First-principles data

HSEsol gives Mg<sub>2</sub>Si in Fm-3m, #225 a theoretical smallest direct gap of 2.532 eV. Experimentally, it has a smallest direct gap of 2.27 eV (antifluorite, E0 transition at k = 0, tentative assignment, electroreflectance).